With r²SCAN+rVV10, we obtain for WMoS2Se2 (space group P-6m2) (-3% biaxial strain in the (0001) plane) an atomic volume of 18 Å³/atom.
With DFT-PBEsol, we obtain for La2ScYO6 (space group P21/c) a softest optical mode frequency at q = 0 (negative if unstable) of 84.63 cm-1.
Calculations on KO4TeV (space group P6_3, hexagonal) with PBE+U yield a largest local spin magnetic moment μ_spin of 1.850 μ_B.
With DFT-PBEsol, we obtain for Cd2AsCl (space group R3m) (+0.8% biaxial strain in the (0001) plane) an energy difference ΔE with respect to the unstrained lattice of 0.933 meV/atom and an average in-plane stress (σ_xx + σ_yy)/2 (tensile > 0) of 0.753 GPa.
Calculations on CHf2N2Zr (space group C2, monoclinic) (-2.4% equibiaxial strain in (001)) with DFT-PBE (remark: doubtful) yield an energy difference ΔE with respect to the unstrained lattice of 23.19 meV/atom.
With DFT-HSE06, we obtain for HfPtSe2Te2 (space group P2/m, monoclinic) a computed band gap of 0.0 eV.
With SevenNet-0+D3(BJ) (machine-learned potential), we obtain for Lu4O12Ti3 (space group R-3, rhombohedral) an atomic volume of 11 Å³/atom.
With DFT-r2SCAN, we obtain for a two-dimensional crystal of GaS4SbSn (remark: doubtful) an electron affinity of 4.6 eV.
Calculations on ordered HgTe0.5S0.5 (space group Fmmm, orthorhombic) (at 4 gigapascals) with PW91 yield an electronic DOS in a window of about ±0.2 eV centered on the Fermi energy of 0.433 states/eV per atom.
Calculations on Hf2TiMoSi4 (space group Pmmm) (at 3 GPa) with DFT-PBE (remark: doubtful) yield an electronic DOS in a window of about ±0.2 eV centered on the Fermi energy of 0.589 states/eV per atom.
Calculations on a two-dimensional crystal of BN with DFT-HSE06 yield a computed band gap of 5.6 eV.
With DFT-PBE, we obtain for L12 FePd3 (space group Pm-3m) an atomic volume of 15 Å³/atom.
With DFT-r2SCAN, we obtain for C4Nb2TaV (space group R3m, rhombohedral) (ε_[0001] = +1%, uniaxial) an electronic DOS in a window of about ±0.2 eV centered on the Fermi energy of 0.389 states/eV per atom.
With DFT (LDA), we obtain for MnNi2Ge2 (space group Cmcm) (remark: doubtful) a maximum first-shell Mn–neighbour separation r_max of 2.668 Å.
With DFT-PBE, we obtain for ordered Cd0.5Mg0.5Te (space group P3m1, trigonal) a computed E_g^dir of 1.243 eV.
Calculations on ordered W0.5Mo0.5 (space group Cmmm, orthorhombic) with DFT-PBE yield a softest optical mode frequency at q = 0 (negative if unstable) of 137.3 cm-1.
With DFT-PBEsol, we obtain for AlCoIrNb (space group P4mm, tetragonal) a softest optical mode frequency at q = 0 (negative if unstable) of 138.5 cm-1.
Calculations on quartz (O2Si) (space group P3_221, trigonal) with GW (G0W0 from PBE) yield a computed band gap of 8.7 eV. Experiment gives O2Si (P3221) a band gap of 9.0 eV (quartz, approximate).
Calculations on zinc-blende CdTe (space group F-43m) (+2.4% biaxial strain in the (001) plane) with PET-OMAD-S (machine-learned potential) yield an energy difference ΔE with respect to the unstrained lattice of 4.659 meV/atom and an average in-plane stress (σ_xx + σ_yy)/2 (tensile > 0) of 0.898 GPa.
With LAK, we obtain for ordered EuS0.5Te0.5 (space group P4/mmm, tetragonal) a net spin moment of 3.5 μ_B/atom.
Calculations on F6MgPb2 (space group P-3m1, trigonal) with DFT-PBE yield a directionally averaged hole effective mass (harmonic mean) of 5.162 m0.
Calculations on monoclinic BaBiO3 (space group C2/m, monoclinic) (+6.75% [010]/[001] shear strain) with SevenNet-0 (machine-learned potential) yield an energy difference ΔE with respect to the unstrained lattice of 11.72 meV/atom and a τ_shear of 3.234 GPa.
With DFT-PBE, we obtain for TiHfCN (space group P4/mmm) (remark: without LO-TO splitting) an ω_max(Γ) of 610 cm-1.
With DFT-HSE06, we obtain for As2B4NP (space group Pmm2, orthorhombic) (at 6 gigapascals) a computed band gap of 0.0 eV.